A defect pair of substitutional Ga on the Si site and substitutional B on the Si site in quartz (silicon(IV) oxide) in P3_221 (charge -1, spin 1/2, about C1 symmetry, nucleus: Ga with 4 O at 1.78 to 1.91 Å, part of the defect, 1.91 Å from the atom with the most spin) was studied in DFT-HSE06 (remark: the isotropic part lacks core polarization), where its isotropic hyperfine parameter a(⁶⁹Ga) equals -76.5 MHz and its ⁶⁹Ga anisotropic hyperfine parameter b (A∥ = a + 2b) equals 1.84 MHz.
Within DFT-r2SCAN, boron trapped by the nickel vacancy in nickel monosilicide in Pnma (B with 4 Si and 1 Ni neighbors) is found to have a minimum B-Si distance of 2.00 angstrom, a minimum B-Ni distance of 2.07 angstrom and a B offset from the closest perfect-lattice Ni position (a vacancy) of 0.70 angstrom.
Within rev-vdW-DF2, an ordered monolayer of the thiol C18H38S (R-SH → RS* + H*, R = octadecyl, H* on a surface anion) on bare (001)-oriented monoclinic HfO2 surface (grafting density 3.79 molecules/nm², 1 per simulation cell) (remark: this kind of calculation missed its lab check; such changes were mostly too negative) is found to have a work function shift ΔΦ on coating (vacuum-level step, excluding band bending) of -1.22 eV.
the reaction CH2NH2* → CH2* + NH2* on θ-CuAl2(001) was studied in non-spin-polarized r2SCAN+rVV10//rev-vdW-DF2 in VASP (remark: the same calculation in rev-vdW-DF2 missed its lab check; these minima needn't be the lowest), where its Ea,fwd (from the adjacent pre-TS minimum) equals 1.264 eV and its reverse barrier height measured from the first local minimum past the saddle point equals 2.386 eV.
An O atom (neighbours In at 2.08 Å (which has 5 O), In at 2.21 Å (6 O), In at 2.28 Å (6 O), In at 2.61 Å (5 O); 3.07 Å from the defect) at an O vacancy holding one H (charge +1; as H on metal; the missing O was bonded to 3 In; nearest metals In at 2.1 Å, In at 2.3 Å, In at 2.5 Å, In at 3.1 Å and In at 3.2 Å) in amorphous ternary oxide containing indium and zinc in a mole ratio of 5 to 1 was studied in LAK ΔSCF on r2SCAN geometries (remark: not checked against measurements; a learned potential made the glass; without the cell's charged background, about 0.2 eV higher per unit of positive charge), where its O 1s core-level binding energy shift relative to the O average in the defect-free film equals -0.21 eV.
HfCo2Si2 in I4/mmm (at the r2SCAN equilibrium geometry) was studied in DFT-HSE06, where its ballistic conductance per unit area across the (001) plane equals 0.711 ×10¹⁵ S/m², its ballistic conductance per unit area across the (100) plane equals 0.466 ×10¹⁵ S/m², its ballistic conductance per unit area across the (110) plane equals 0.440 ×10¹⁵ S/m², its ballistic conductance per unit area across the (101) plane equals 0.499 ×10¹⁵ S/m² and its ballistic conductance per unit area across the (111) plane equals 0.473 ×10¹⁵ S/m².
Within DFT-r2SCAN, a stack of monoclinic HfO2(001) between Ti3AlC(001) electrodes (remark: one small model of the interface) is found to have a Bader electrons gained by the electrode per unit interface area of -2.74 per nm².
Within r2SCAN on r2SCAN+rVV10 geometries, a Cl atom (in Cl3Hf; bonded to Hf; one of 3 alike) of the adsorbed product of the step O-H* + HfCl4 → O-HfCl3* + HCl on β-Si3N4(0001) surface with 6.0 OH and 6.0 NH groups per nm² (surface concentration Γ = 0.67 nm⁻²) (remark: the surface is metastable, as it has a lower form; the product may have lower forms) is found to have an atoms-in-molecules (AIM) charge on Cl in the ground state of -0.60 e, a Bader charge of Cl with the core hole (hole charge included) of 0.12 e, an adsorbate Bader electron gain in the core-hole state (overstates charge transfer) of 0.13 and an initial-state ΔBE(Cl 2p3/2) range across like atoms (max − min) of 0.17 eV.
Within r2SCAN-D4//ωB97X-D3(BJ), gaseous BBr2(SH) (name: dibromo(sulfanyl)borane) (remark: not checked against measurements) is found to have a vertical ionization potential of 10.06 eV, an adiabatic ionization potential of 9.80 eV, an EA_adiab of 0.68 eV and an anion vertical detachment energy of 1.99 eV.
the gas-phase reaction Hf(OiPr)4 + NH3 → Hf(NH2)(OiPr)3 + iPrOH was studied in transition-state theory on ωB97M-V//PBE0-D3(BJ) (remark: not checked against measurements; the saddle lies below the separated products; the barrier from the reactants' complex may be much higher), where its base-10 logarithm of the per-molecule reaction rate in s⁻¹ at 200 °C and p(co-reactant) = 100 Pa equals -3.5, its base-10 logarithm of the per-molecule reaction rate in s⁻¹ at 300 °C and p(co-reactant) = 100 Pa equals -2.7 and its base-10 logarithm of the per-molecule reaction rate in s⁻¹ at 400 °C and p(co-reactant) = 100 Pa equals -2.2.
Within HSE06 (partly with r2SCAN force constants) + T-matrix and Boltzmann transport, substitutional Sn on the Sb site in zinc-blende aluminium antimonide (defect charge -1, conc. 1E20 cm-3, temp. 300 K, relaxation-time approx., w/o free-carrier scattering) (remark: the same calculation in r2SCAN missed its lab check on dopants that give free carriers; the defect's scattering is probably a little low; the change in the bonds probably reaches beyond the atoms calculated) is found to have a phonon frequency f_50 at 50% of the accumulated κph of 1.8 THz and a phonon mean free path Λ corresponding to a normalized cumulative thermal conductivity of 50% of 400 nm.
HfCl4 adsorbed on a full inhibitor layer of butylphosphonic acid (bound by BuPO3H2 + OH* → PC4H10O3* + H2O; 3.4 per nm²), less one molecule per cell, on amorphous TiO2 surface with an OH density of 4.1 nm⁻² (1.46 nm² of surface per supercell) was studied in transition-state theory on ωB97M-V//r2SCAN+rVV10 (remark: not checked against measurements; a better pose may have been missed; one patch of a glass that a learned potential made; the reference layer relaxed to a lower form; with estimated vibrations), where its activation energy of non-dissociative desorption at 250 °C (Arrhenius) equals 1.45 eV, its log10 of the first-order rate constant for molecular desorption in s⁻¹ at 150 °C equals -0.1, its log10 of the first-order rate constant for molecular desorption in s⁻¹ at 250 °C equals 3.2 and its log10 of the first-order rate constant for molecular desorption in s⁻¹ at 350 °C equals 5.5.
The reaction Cl* + Si2H6 → SiH3* + SiH3Cl on Si(100) (2×1) reconstructed surface with every dimer atom capped by one Cl (1.18 nm² of surface per supercell) was studied in HSE06-D3(BJ)//r2SCAN+rVV10 (remark: r2SCAN+rVV10 missed its lab check on barriers; a higher saddle may lie on the way; the saddle covers only part of the step), where its ETS relative to the separated reactants equals 2.03 eV.
Within CCSD(T)//ωB97X-D3(BJ), the gas-phase dissociative ionization e⁻ + TiMeCl3 → TiCl3⁺ + CH3 + 2 e⁻ (remark: not checked against measurements; some of this molecule's thresholds have a large triples correction) is found to have a reaction threshold energy from thermochemistry at 0 K of 11.22 eV.
beta-ruthenium tetraphosphide in P-1 was studied in RPBE//rev-vdW-DF2 (remark: not checked against measurements), where its enthalpy of formation at 298 K from solid Ru and black phosphorus (harmonic approximation) equals -0.452 eV atom⁻¹.
Within HSE06+rVV10 on r2SCAN+rVV10 geometries, one Ni atom on free-standing monolayer 1H-MoS2 with one S vacancy in the upper face, at 2% biaxial tension (remark: not checked against measurements) is found to have a ΔE‡ for downward passage through the sheet, relative to the landing site on the upper face of 3.32 eV and a through-sheet diffusion barrier from below, starting at the landing site of 2.00 eV.
an isolated neutral Na–Pd atom pair (lowest electronic state found, positive when Pd carries the partial positive charge) was studied in scalar-relativistic r2SCAN, where its dipole moment at a separation of 0.2 Å equals -0.65 D, its dipole moment at a separation of 0.25 Å equals -1.13 D, its dipole moment at a separation of 0.3 Å equals -1.54 D, its dipole moment at a separation of 0.35 Å equals -1.99 D, its dipole moment at a separation of 0.4 Å equals -3.77 D and its dipole moment at a separation of 0.45 Å equals 1.77 D.
Within HSE06 on r2SCAN+rVV10 geometries, brookite TiO2:Ca (1 Ca_Ti + 1 V_O per 16 f.u.) (relaxed to zero stress, lowest-energy configuration sampled, SG P1) (remark: not checked against measurements; the brookite cell's phonons weren't tested) is found to have a computed band gap Eg of 4.12 eV.
the gas-phase dissociative ionization e⁻ + InCl3(OMe2) → InCl3 + Me2O⁺ + 2 e⁻ was studied in B2GP-PLYP-D3(BJ)//ωB97X-D3(BJ) (remark: not checked against measurements), where its reaction threshold energy from thermochemistry at 0 K equals 10.91 eV.
the gas-phase reaction between OsO4 and H2 yielding the addition product OsO2(OH)2 was studied in PBE0-D3(BJ)//ωB97X-D3(BJ) (remark: not checked against measurements), where its enthalpy of reaction at 298 K equals -128.5 kJ mol⁻¹.
the polar Pca2₁ phase of ZrO2 with 6.25 cat.% Ce (on a (001) polar-phase template at 0% epitaxial strain, in its own energetically favored orientation, one Zr30Ce2O64 quasirandom configuration) was studied in r2SCAN+rVV10, where its average effective coordination number of Ce equals 6.7, its mean bond distance of Ce to its bonded neighbours equals 2.266 angstrom, its average effective coordination number of Zr equals 6.7, its mean bond distance of Zr to its bonded neighbours equals 2.149 angstrom, its average effective coordination number of O equals 3.4 and its mean bond distance of O to its bonded neighbours equals 2.153 angstrom.
gaseous Ir(CO)(PF3)⁺ (singlet, cation of: carbonyl(trifluorophosphine)iridium) was studied in ωB97X-D3(BJ), where its d(Ir–C) equals 1.824 angstrom, its d(Ir–P) equals 2.127 angstrom and its carbon–iridium–phosphorus angle equals 88 degrees.
An In atom (with a share of the trapped electrons; neighbours O at 2.13, 2.16, 2.23 and 2.34 Å; nearest metal Ga at 2.55 Å; 1.88 Å from the defect) at an O vacancy (charge 0; the missing O was bonded to 1 In, 1 Ga and 2 Zn; nearest metals Ga at 1.7 Å, In at 1.9 Å, Zn at 2.4 Å, Zn at 2.9 Å and Zn at 2.9 Å) in amorphous In-Ga-Zn oxide (In:Ga:Zn = 3:1:2) was studied in LAK on r2SCAN geometries (remark: such values missed their lab check, which had only other elements; a learned potential made the glass; includes a lasting rearrangement of the glass; the sign means little, as η is near 1), where its quadrupole coupling constant C_Q of ¹¹⁵In equals 359 MHz and its electric-field-gradient (EFG) asymmetry η equals 0.94.
the Σ41 (443)[1-10] symmetric tilt grain boundary in fcc Cu was studied in RPBE (remark: not checked against measurements; a lower structure may exist; may depend on the cell's size), where its W_sep (work of separation) equals 1.93 J/m^2.
Within RPBE, hcp Ru (11-24)[1-100] symmetric tilt grain boundary containing N (1 solute atom per 0.65 nm²) (remark: only its sign in r2SCAN was checked against measurements) is found to have a solute-induced change in the work of separation per solute atom in the Rice-Wang model, lowest-energy site on either fracture surface (negative = embrittling) of -1.09 eV.
Within transition-state theory on r2SCAN+rVV10, the reaction O-Sn(NMe2)3* + H2O → O-Sn(NMe2)2(OH)* + HNMe2 (co-reactant's ligand exchange; following O-H* + Sn(NMe2)4 → O-Sn(NMe2)3* + HNMe2; the grafted Sn is bonded to one O and one OH of the surface) on hydroxylated rutile SnO2(110), with 4.7 terminal OH and 4.7 bridging OH per nm² (1.29 nm² cell) (remark: this method missed its lab check on barriers; a barrierless path may exist; a lower path may exist; sensitive to the slab's thickness) is found to have a log10(rate/s⁻¹) per free site from the gas at 1 Torr, 100 °C of 0.9, a log10(rate/s⁻¹) per free site from the gas at 1 Torr, 200 °C of 1.1, a log10(rate/s⁻¹) per free site from the gas at 1 Torr, 300 °C of 1.2, a log10(rate/s⁻¹) per free site from the gas at 1 Torr, 400 °C of 1.4, a common logarithm of the rate constant in s⁻¹ for the adsorbed reactant to cross the barrier at 100 °C of 2.4 and a common logarithm of the rate constant in s⁻¹ for the adsorbed reactant to cross the barrier at 200 °C of 4.7.
Within r2SCAN-D4//ωB97X-D3(BJ), the gas-phase dissociation AsCl2(NHtBu) → AsCl2 + NHtBu (remark: not checked against measurements) is found to have a bond dissociation energy (BDE) at 0 K of 2.62 eV.
Within r2SCAN on r2SCAN+rVV10 geometries, intact adsorbed Sn(OMe)4 on hydroxylated (0001) surface of α-Al2O3 with a bridging OH density of 15.3 nm⁻² (surface concentration Γ = 0.73 nm⁻²) is found to have a vacuum level (VL) shift due to the adsorbate, referenced to the adsorbate-free surface of 0.20 eV.
Within ωB97M-V//ωB97X-D3(BJ), the gas-phase dissociation SiCl2(OMe2)⁻ (in loosely held pieces) → SiCl(OMe2) + Cl⁻ (remark: not checked against measurements) is found to have an energy change on dissociation at 0 K of 1.63 eV.
the reaction ScHCp2* → ScCp2* + H* on Al/Sc-terminated Al3Sc(111) was studied in RPBE//rev-vdW-DF2 (remark: this method puts whole depositions too far uphill), where its reaction energy with each species adsorbed separately equals -0.10 eV.
gaseous ZnEt(SiMe3) (name: ethyl(trimethylsilyl)zinc) was studied in ωB97X-D3(BJ), where its Zn Hirshfeld charge equals 0.38 e, its Hirshfeld charge on the ethyl group equals -0.26 e and its Hirshfeld charge on the trimethylsilyl ligand equals -0.13 e.
the gas-phase dissociative ionization e⁻ + BH2(iPr) → BH(iPr) + H⁺ + 2 e⁻ was studied in B2GP-PLYP-D3(BJ)//ωB97X-D3(BJ) (remark: not checked against measurements), where its reaction threshold energy from thermochemistry at 0 K equals 17.94 eV.